Simulation summary

crystal; space group; case; method; remark; result
MgZrNi2; Amm2, no. 38; (010) slab, 8.4 Å thick; LDA; -; density of states within about 0.2 eV of the Fermi level 0.818 states/eV per atom
RhCo2Pt; -; thin (100)-oriented layer, ≈7 Å thick, Co → Ni substitution at the outermost Co sites; HSE06; -; "density of states within about 0.2 eV of the Fermi level 0.346 states/eV per atom; spin polarisation near the Fermi level -14.67 %; largest spin moment on one atom 2.344 μB"
LaPdAuSn2; P4/nmm, no. 129; (100) slab, 4.6 Å thick; r²SCAN+SOC; -; density of states within about 0.2 eV of the Fermi level 0.701 states/eV per atom
TiPt2Cu; P4/mmm; (110) surface, 9.1 Å film; r2SCAN; -; density of states within about 0.2 eV of the Fermi level 0.369 states/eV per atom
Ti3Sb; I4/mcm, no. 140; (101) slab, 9.3 Å thick; LDA; -; density of states within about 0.2 eV of the Fermi level 1.171 states/eV per atom
ScHf5C6; C2/m, no. 12; (010) slab, 9.8 Å thick; PBEsol; -; density of states within about 0.2 eV of the Fermi level 0.378 states/eV per atom
TiWCu; -; thin (100)-oriented layer, about 8 Å thick, orientation given in the ordered crystal's axes, with silver in place of the outermost copper; r2SCAN; -; "density of states within about 0.2 eV of the Fermi level 0.647 states/eV per atom; spin polarisation near the Fermi level 10.55 %; largest spin moment on one atom 0.823 μB"
AgCuAu2Sn2; Immm, no. 71; (001) slab, 20.3 Å thick; rev-vdW-DF2; doubtful; density of states within about 0.2 eV of the Fermi level 0.371 states/eV per atom